Computed values

HSE06 hybrid DFT run on O vacancy with added H and OH near the interface of GeO2 on Ge(001), 0.4 Å into the a-GeO₂ from interface 1 (remark: one site in one model; one charge is only metastable; a lower structure may be missing; this method missed its lab check) finished: thermodynamic transition level ε(+2/+1) relative to the Ge valence band maximum = 0.95 eV, thermodynamic transition level ε(+2/0) relative to the Ge valence band maximum = -0.08 eV, thermodynamic transition level ε(+1/0) relative to the Ge valence band maximum = -1.11 eV
HISS run on oxygen vacancy near the HfO₂/Ge(001) interface, 0.4 Å into the amorphous HfO2 from interface 1, the upper (001) face of Ge against HfO2, at a site bonded to 2 Ge + 1 Hf (remark: one site in one model; one charge is only metastable; includes a wider rearrangement of the stack; the carrier is trapped on other atoms nearby; the same calculation in HSE06 missed its lab check) finished: thermodynamic transition level ε(+1/0) relative to the Ge valence band maximum = -0.26 eV